Within HISS, C on O's site in monoclinic HfO2 [P21/c] (on the O site with 4 Hf neighbours at a mean 2.20 Å, net spin 1 μB at charge +1 and 0 μB at charge 0, in a metastable form at charge +1) (remark: one charge is never the lowest (negative U); such values missed their lab check) is found to have a vertical optical emission energy, conduction band to defect, charge +1 before capture of 1.83 eV and a vertical photoionisation energy for electron release from charge state 0 of 4.40 eV.